compound  case  functional  remark  first-intermediate (adduct) electronic energy relative to the free reactants [kJ/mol]  electronic energy at the second saddle point (forming Si···O bond) with the separated reactants taken as zero [kJ/mol]  relative electronic energy of the second intermediate (adduct, separated reactants set to zero) [kJ/mol]  ΔE_elec of the third TS (3 H transfers) relative to the isolated reactants [kJ/mol]  electronic energy of INT3 (adduct) relative to the separated reactants [kJ/mol]  relative electronic energy of TS4 (Si–O bond breaking, separated reactants set to zero) [kJ/mol]
the aqueous cleavage of the Si-O bond of SiF3-OSi(CH3)3 (a cluster model of a silylated oxide or low-k film) by F⁻  3 further explicit waters, etchant at 1 mol/L, associative path  ωB97M-V/SMD//B3LYP-D4  this method missed its lab check  -91.6  -73.6  -95.8  -47.0  -83.4  -66.8